First-principles data

When a surface Pt atom (bonded to 9 Pt, and to 2 Si of the adsorbate; 0.2 Å above the adsorbate-free surface's top heavy atom) beside reacted Si2H6 (split into 2 × SiH (on Pt) and 4 × H (on Pt)) on bare Pt(111) surface (adsorbed at a surface density of 0.94 × 10¹⁴ per cm²) is calculated with r2SCAN ΔSCF on r2SCAN+rVV10 geometries (remark: its lab check passed, but had no case like this; other products may be lower), the Pt 4f7/2 core-level binding energy relative to E<sub>F</sub> (calibrated against one experimental peak) is 72.07 eV, the Pt 4f7/2 core-level shift with respect to the substrate line is 1.01 eV, the Pt 4f7/2 initial-state shift vs. the substrate line is 0.47 eV and the screening component of the substrate-referenced platinum 4f7/2 binding-energy shift is 0.54 eV.